Calculated properties

Within r²SCAN, a neutral V<sub>Ni</sub> center in triclinic Co<sub>5</sub>Ni<sub>2</sub>Al<sub>7</sub> (P-1, #2) (28-atom supercell, referenced to the pure elements) (remark: doubtful) is found to have a defect formation energy of 1.41 eV.
A neutral F<sub>i</sub> center in tetragonal MgZn<sub>2</sub>Te<sub>3</sub> (I-4m2, #119) (30-atom supercell, referenced to the pure elements) was studied in TM (remark: doubtful: it includes the strain energy of another functional's geometry), where its defect formation energy equals -3.02 eV.
A neutral V<sub>Ga</sub> center (site 1 of 2) in triclinic ordered In<sub>0.75</sub>Ga<sub>0.25</sub>Se (P1, #1) (32-atom supercell, referenced to the pure elements) was studied in HSE06+D3(BJ) (remark: doubtful: it includes the strain energy of another functional's geometry), where its defect formation energy equals 3.13 eV.
Within r²SCAN, a neutral He<sub>i</sub> center in orthorhombic Ta<sub>4</sub>NbMo<sub>3</sub> (Pmmm, #47) (32-atom supercell, referenced to the pure elements) is found to have a defect formation energy of 3.75 eV.
A neutral Be<sub>Cu</sub> center in tetragonal BeCu<sub>2</sub>Cl<sub>4</sub> (I-42m, #121) (35-atom supercell, referenced to the pure elements) was studied in r²SCAN+D4 (remark: doubtful: it includes the strain energy of another functional's geometry), where its defect formation energy equals 1.22 eV.
Within DFT-LDA, a neutral V<sub>Rh</sub> center in rhombohedral Ca<sub>2</sub>IrRh<sub>3</sub> (R-3m, #166) (24-atom supercell, referenced to the pure elements) (remark: doubtful: it includes the strain energy of another functional's geometry) is found to have a defect formation energy of 1.88 eV.
Within r²SCAN, a neutral V<sub>Hf</sub> center (next to 6 C) in trigonal Hf<sub>3</sub>Zr<sub>3</sub>C<sub>4</sub>N<sub>2</sub> (P-3m1, #164) (36-atom supercell, referenced to the pure elements) is found to have a defect formation energy of 8.13 eV.
A neutral V<sub>Fe</sub> center (site 3 of 3) in orthorhombic Fe<sub>3</sub>PtNi<sub>4</sub> (Pmmm, #47) (32-atom supercell, referenced to the pure elements) was studied in r²SCAN, where its defect formation energy equals 1.67 eV.
A neutral V<sub>Ir</sub> center in cubic IrCu<sub>7</sub> (Fm-3m, #225) (Cu-rich environment, 32 atoms per supercell) was studied in SOGGA (remark: doubtful: it includes the strain energy of another functional's geometry), where its defect formation energy equals 2.23 eV.
Within r²SCAN+rVV10, a neutral missing niobium atom in NbWTe4 (P-3m1) (pure-element reservoirs, 48-atom supercell) is found to have a defect formation energy of 2.71 eV.
A neutral La vacancy (14-fold site) in La3Rh2 (R-3) (30-atom cell, Rh-rich) was studied in r²SCAN+SOC (remark: doubtful: it includes the strain energy of another functional's geometry), where its defect formation energy equals -0.40 eV.
A neutral V<sub>Cl</sub> center in monoclinic Al<sub>2</sub>Te<sub>2</sub>ClI (Cm, #8) (36-atom supercell, referenced to the pure elements) was studied in PET-OMat-S (machine-learned potential) (remark: doubtful: it includes the strain energy of another functional's geometry), where its defect formation energy equals 3.36 eV.
A neutral V<sub>S</sub> center (site 6 of 8) in trigonal W<sub>2</sub>TiMoS<sub>8</sub> (P3m1, #156) (48-atom supercell, referenced to the pure elements) was studied in DFT-LDA (remark: doubtful: it includes the strain energy of another functional's geometry), where its defect formation energy equals 4.25 eV.
Within HSE, a neutral Ta<sub>Nb</sub> center in triclinic ordered Ta<sub>1.6</sub>Nb<sub>0.4</sub>C (P-1, #2) (30-atom supercell, referenced to the pure elements) (remark: doubtful: it includes the strain energy of another functional's geometry) is found to have a defect formation energy of -0.16 eV.
A neutral Cr<sub>Ag</sub> center in rhombohedral Ag<sub>2</sub>Cr<sub>3</sub>TaS<sub>8</sub> (R-3m, #166) (28-atom supercell, referenced to the pure elements) was studied in HSE (remark: doubtful: it includes the strain energy of another functional's geometry), where its defect formation energy equals -0.63 eV.
A neutral Mo<sub>Ti</sub> center in monoclinic Ti<sub>2</sub>Mo<sub>6</sub>CN<sub>3</sub> (C2, #5) (36-atom supercell, referenced to the pure elements) was studied in HSE (remark: doubtful: it includes the strain energy of another functional's geometry), where its defect formation energy equals 1.47 eV.
Within SevenNet-l3i5 (machine-learned potential), a neutral V<sub>Mo</sub> center in rhombohedral NbMoCo<sub>4</sub> (R-3m, #166) (36-atom supercell, referenced to the pure elements) is found to have a defect formation energy of 1.87 eV.
A neutral Mg<sub>Sc</sub> center (site 1 of 2) in monoclinic Mg<sub>3</sub>Sc<sub>2</sub>SiO<sub>8</sub> (Cm, #8) (28-atom supercell, referenced to the pure elements) was studied in r²SCAN, where its defect formation energy equals 5.24 eV.
Within r²SCAN, a neutral Li<sub>i</sub> center in trigonal RbGeSbBr<sub>6</sub> (P312, #149) (27-atom supercell, referenced to the pure elements) (remark: doubtful: the cell's symmetry or starting geometry may have kept it from a lower structure) is found to have a defect formation energy of -0.89 eV.
Within HSE, a neutral Se vacancy (site 1 of 2) in La4SSe5 (Immm) (30-atom cell, from the pure elements) (remark: doubtful: it includes the strain energy of another functional's geometry) is found to have a defect formation energy of 4.04 eV.
Within MACE-MPA-0 (machine-learned potential), a neutral Cu vacancy in Ba2CuBiO6 (I4/mmm) (40-atom cell, from the pure elements) (remark: doubtful: it relaxed to a cell whose proportions differ from the given one's by over 8%) is found to have a defect formation energy of 3.45 eV.
Within r²SCAN+SOC, a neutral V<sub>Sb</sub> center in tetragonal Ba<sub>4</sub>SbTe<sub>2</sub>Br (I4/mmm, #139) (40-atom supercell, referenced to the pure elements) (remark: doubtful) is found to have a defect formation energy of 3.65 eV.
A neutral Ti<sub>Si</sub> center in orthorhombic TiPtSi (Pnma, #62) (24-atom supercell, referenced to the pure elements) was studied in MS-B86bl (remark: doubtful: it includes the strain energy of another functional's geometry), where its defect formation energy equals 2.52 eV.
Within DFT-LDA, a neutral V<sub>Na</sub> center in beta-sodium azide (N-rich environment, 32 atoms per supercell) (remark: doubtful: it includes the strain energy of another functional's geometry) is found to have a defect formation energy of 2.36 eV.